## Sc3Zn2Al6Ge in Pmmm, no. 47
r2SCAN results
phonon-limited resistivity at 300 K along the best direction in r2SCAN: 10.98 μΩ cm
ratio of the highest to the lowest resistivity by direction in r2SCAN: 1.07
phonon-limited resistivity at 77 K by Ziman's formula in r2SCAN: 1.26 μΩ cm
rise of the phonon-limited resistivity with temperature at 300 K in r2SCAN: 0.388 % per K
Drude lifetime of the electrons at 300 K in r2SCAN: 15.8 fs
plasma energy in r2SCAN: 5.24 eV

## Pt2Au4Ga in I4/mmm, no. 139
r2SCAN results
phonon-limited resistivity at 300 K along the best direction in r2SCAN: 4.32 μΩ cm
ratio of the highest to the lowest resistivity by direction in r2SCAN: 1.07
phonon-limited resistivity at 77 K by Ziman's formula in r2SCAN: 0.95 μΩ cm
rise of the phonon-limited resistivity with temperature at 300 K in r2SCAN: 0.344 % per K
Drude lifetime of the electrons at 300 K in r2SCAN: 19.3 fs
plasma energy in r2SCAN: 7.49 eV

## NaCo2As2 in I4/mmm
r2SCAN results
phonon-limited resistivity at 300 K along the best direction in r2SCAN: 26.00 μΩ cm
ratio of the highest to the lowest resistivity by direction in r2SCAN: 2.62
phonon-limited resistivity at 77 K by Ziman's formula in r2SCAN: 5.52 μΩ cm
rise of the phonon-limited resistivity with temperature at 300 K in r2SCAN: 0.360 % per K
Drude lifetime of the electrons at 300 K: 13.0 fs
plasma energy in r2SCAN: 3.39 eV

## HfBi in P2_13, no. 198
r2SCAN results
phonon-limited resistivity at 300 K along the best direction in r2SCAN: 26.01 μΩ cm
ratio of the highest to the lowest resistivity by direction in r2SCAN: 1.00
phonon-limited resistivity at 77 K by Ziman's formula in r2SCAN: 5.28 μΩ cm
rise of the phonon-limited resistivity with temperature at 300 K in r2SCAN: 0.345 % per K
Drude lifetime of the electrons at 300 K in r2SCAN: 11.9 fs
plasma energy in r2SCAN: 3.97 eV